DFT results

ferroelectric lithium niobate, Ir-on-Li substitution | r2SCAN with HSE06 band edges (remark: spin-orbit coupling matters here, and is left out; less sure for a partly filled d or f shell; an unsure finite-size correction; the carriers may be the host's own; a charge may not be stable; the host's gap is unsure) | transition level ε(+5/+6) measured from the VBM: 0.46 eV | transition level ε(+5/+6) measured down from the CBM: 4.57 eV
InAl3P4 in P-43m, interstitial Si, alloy with an ordered atomic arrangement | DD-RSH-CAM (remark: a lower state may be missing; a charge may not be stable; this method missed its lab check) | transition level ε(−2/−1) measured from the VBM: 2.42 eV | transition level ε(−2/−1) measured down from the CBM: 0.13 eV
vacancy of Pt beside an adatom of H in free-standing monolayer 1T-PtSe2 | r2SCAN+rVV10 with spin–orbit coupling (remark: depends on the cell's size; the same atoms are lower as another defect; such values missed their lab check) | transition level ε(−1/0) measured from the VBM: 1.07 eV | transition level ε(−1/0) measured down from the CBM: 0.32 eV | ε(0/-1) vs. vacuum: -4.68 eV
B-Nb2O5 in C2/c, interstitial Ag | HSE06 (remark: a lower state may be missing; less sure for a partly filled d or f shell; a charge may not be stable; the host's gap is unsure; this method missed its lab check) | transition level ε(+3/+4) measured from the VBM: 0.63 eV | transition level ε(+3/+4) measured down from the CBM: 3.45 eV | transition level ε(+2/+3) measured from the VBM: 1.10 eV | transition level ε(+2/+3) measured down from the CBM: 2.98 eV | transition level ε(+1/+2) measured from the VBM: 1.23 eV | transition level ε(+1/+2) measured down from the CBM: 2.85 eV